First-principles data

Sb2Se3 (space group Pnma, orthorhombic), Ti_{Sb} center (5-fold site), 1-in-16 replacement | r2SCAN | calculated largest gap near E_F: 0.783 eV | calculated E_LUMO − E_HOMO: 0.000 eV [experiment: undoped Sb2Se3 (orthorhombic, Pnma): band gap = 1.2 eV]